First-principles data

formula, case, method, remark, closest bonding distance of adsorbate Br to surface Ru [Å]
HBr/RuAl(110) adsorption system with a bare substrate, "undissociated, 1.00 molecules/nm²", RPBE, "at best metastable, as a reacted form is lower in r2SCAN+rVV10", 2.74